First-principles data

Calculations on tetragonal Pd3Sb4Sr2Y (P-4m2, #115) with r2SCAN+rVV10 yield a Vzz at the Sr nucleus of 2.42 ×10²¹ V/m², a ηQ(Sr) of 0.36, an absolute value of eQV_zz/h at the strontium nucleus of 17.9 MHz, a max. NQR freq. (Sr) of 2.94 MHz, a Vzz at the Y nucleus of 0.24 ×10²¹ V/m² and a ηQ(Y) of 0.00.
With r2SCAN meta-GGA, we obtain for CaAg6O8 (Fm-3m) a Vzz at the Ag nucleus of 10.7 ×10²¹ V/m², a ηQ(Ag) of 0.12, a Vzz at the Ca nucleus of 0.00 ×10²¹ V/m², a Vzz at the O nucleus of -14.6 ×10²¹ V/m², a ηQ(O) of 0.00 and an absolute value of eQV_zz/h at the oxygen nucleus of 9.05 MHz.
Calculations on monoclinic AlRuY4 (C2/c, #15) with r2SCAN meta-GGA yield a Vzz at the Ru nucleus of -13.9 ×10²¹ V/m², a ηQ(Ru) of 0.23, an absolute value of eQV_zz/h at the ruthenium nucleus of 154 MHz, a max. NQR freq. (Ru) of 45.9 MHz, a Vzz at the Al nucleus of 2.33 ×10²¹ V/m² and a ηQ(Al) of 0.32.
With r2SCAN meta-GGA, we obtain for rhombohedral Cs2O12ThW3 (R-3m, #166) a Vzz at the Cs nucleus of -1.45 ×10²¹ V/m², a ηQ(Cs) of 0.00, an absolute value of eQV_zz/h at the cesium nucleus of 0.120 MHz, a max. NQR freq. (Cs) of 0.026 MHz, a Vzz at the Th nucleus of 0.85 ×10²¹ V/m² and a ηQ(Th) of 0.00.
With r2SCAN+rVV10, we obtain for orthorhombic AlMnSe5Sr2 (Cmc21, #36) a Vzz at the Mn nucleus of -1.08 ×10²¹ V/m², a ηQ(Mn) of 0.57, an absolute value of eQV_zz/h at the manganese nucleus of 8.58 MHz, a max. NQR freq. (Mn) of 2.44 MHz, a Vzz at the Al nucleus of -1.37 ×10²¹ V/m² and a ηQ(Al) of 0.49.
Calculations on orthorhombic F6FeNaSr (P212121, #19) with r2SCAN+U yield a Vzz at the Na nucleus of 0.68 ×10²¹ V/m², a ηQ(Na) of 0.44, an absolute value of eQV_zz/h at the sodium nucleus of 1.72 MHz, a max. NQR freq. (Na) of 0.888 MHz, a Vzz at the Sr nucleus of -2.36 ×10²¹ V/m² and a ηQ(Sr) of 0.41.
With r2SCAN meta-GGA, we obtain for cubic LaSr7 (Fm-3m, #225) a Vzz at the La nucleus of 0.00 ×10²¹ V/m².
With r2SCAN+rVV10, we obtain for monoclinic ordered Y3AuTe0.5Se1.5 (C2/m, #12) a Vzz at the Te nucleus of -4.01 ×10²¹ V/m² and a ηQ(Te) of 0.26.
Calculations on tetragonal NiPt3Sc2Si4 (P-4m2, #115) with r2SCAN meta-GGA yield a Vzz at the Sc nucleus of 2.06 ×10²¹ V/m², a ηQ(Sc) of 0.03, an absolute value of eQV_zz/h at the scandium nucleus of 11.0 MHz, a max. NQR freq. (Sc) of 2.35 MHz, a Vzz at the Ni nucleus of -3.59 ×10²¹ V/m² and a ηQ(Ni) of 0.00.
With r2SCAN meta-GGA, we obtain for monoclinic Fe4NiPd3 (C2/m, #12) a Vzz at the Ni nucleus of -4.83 ×10²¹ V/m², a ηQ(Ni) of 0.25, an absolute value of eQV_zz/h at the nickel nucleus of 18.9 MHz and a max. NQR freq. (Ni) of 9.55 MHz.
Calculations on rhombohedral ordered Sc2AgGa0.5Al0.5 (R-3m, #166) with r2SCAN meta-GGA yield a Vzz at the Al nucleus of -0.16 ×10²¹ V/m², a ηQ(Al) of 0.00, an absolute value of eQV_zz/h at the aluminum nucleus of 0.567 MHz and a max. NQR freq. (Al) of 0.170 MHz.
With r2SCAN meta-GGA, we obtain for Ti5TaCo4 (P4/mmm) a Vzz at the Ta nucleus of 3.26 ×10²¹ V/m², a ηQ(Ta) of 0.00, an absolute value of eQV_zz/h at the tantalum nucleus of 250 MHz and a max. NQR freq. (Ta) of 53.5 MHz.
Calculations on monoclinic B4BaF2O6 (Cc, #9) with r2SCAN meta-GGA yield a Vzz at the Ba nucleus of -9.74 ×10²¹ V/m², a ηQ(Ba) of 0.85, an absolute value of eQV_zz/h at the barium nucleus of 55.6 MHz and a max. NQR freq. (Ba) of 30.9 MHz.
With r2SCAN meta-GGA, we obtain for Y2Ni2Sn3 (Cmcm) a Vzz at the Ni nucleus of -1.72 ×10²¹ V/m², a ηQ(Ni) of 0.64, an absolute value of eQV_zz/h at the nickel nucleus of 6.75 MHz and a max. NQR freq. (Ni) of 3.59 MHz.
Calculations on tetragonal Ge2HfMn2 (I4/mmm, #139) with r2SCAN meta-GGA yield a Vzz at the Hf nucleus of -5.88 ×10²¹ V/m², a ηQ(Hf) of 0.00, an absolute value of eQV_zz/h at the hafnium nucleus of 479 MHz, a max. NQR freq. (Hf) of 103 MHz, a Vzz at the Mn nucleus of 3.44 ×10²¹ V/m² and a ηQ(Mn) of 0.00.
With r2SCAN+rVV10, we obtain for monoclinic silver metaborate (C2/c, #15) a Vzz at the O nucleus of -6.80 ×10²¹ V/m², a ηQ(O) of 0.08, an absolute value of eQV_zz/h at the oxygen nucleus of 4.21 MHz and a max. NQR freq. (O) of 1.26 MHz.